Calculated properties

- a parallel bilayer of BN in Ab Bc stacking, sites lettered from the bottom, anions in capitals, in an applied vertical field D/ε0, positive upward, atoms held fixed: LDA (remark: not checked against measurements) out-of-plane electronic polarizability per unit area divided by ε_0 (slope of potential step vs. field) 4.16 angstrom
- a 3-layer stack of InSe in AbbA BccB CaaC stacking, sites lettered from the bottom, anions in capitals, in an applied vertical field D/ε0, positive upward, atoms held fixed: r2SCAN+rVV10 (remark: not checked against measurements) out-of-plane electronic polarizability per unit area divided by ε_0 (slope of potential step vs. field) 21.62 angstrom